{"formula": "bond-breaking step that turns adsorbed AlClF into adsorbed AlF plus chlorine adatom on Al/Ru-terminated RuAl(110)", "xc": "rev-vdW-DF2", "Al-Cl bond length in the transition state (breaking bond) [Å]": 2.61, "imaginary frequency of the transition state (magnitude, rigid slab) [cm⁻¹]": 70, "net Bader charge of the adsorbate at the transition state [e]": 0.33, "ZPVE correction to the forward barrier height [eV]": -0.01}
{"formula": "α-cristobalite SiO2(101) with 4.9 single silanols per nm²", "case": "band of the skeletal bend at CH bonded to two C and O (mixed with the rock of CH3 bonded to C; skeletal bend at Hf bonded to two Cl and three O; 2 modes per cell) at the reacting site after the step O-HfCl3* + iPrOH → O-HfCl2(OiPr)* + HCl (earlier: HfCl4 binds at O-H and loses Cl as HCl), 1.6 nm² cell", "xc": "PBEsol", "remark": "such values missed their lab check in r2SCAN+rVV10; another conformer than in r2SCAN+rVV10; the product may have lower forms", "intensity-weighted mean harmonic frequency [cm⁻¹]": 432}
{"formula": "amorphous Ga-Zn-O with Ga:Zn = 1:5", "case": "O vacancy holding one H (charge 0; as H on metal; the missing O was bonded to 4 Zn; nearest metals Zn at 2.0 Å, Zn at 2.0 Å, Zn at 2.1 Å, Zn at 2.3 Å and Zn at 3.5 Å)", "xc": "HSE06", "remark": "not checked against measurements; a learned potential made the glass; it may ionize in a larger cell", "E_q − ½(E_(q−1) + E_(q+1)) (> 0: charge state q never stable) [eV]": 0.55}
{"formula": "Rh(CH2CHCHCH2)/Rh(100)", "xc": "RPBE//rev-vdW-DF2", "remark": "the same calculation in rev-vdW-DF2 missed its lab check", "E_form (ref. Rh(s), CH4(g), H2(g)) [eV]": 4.38}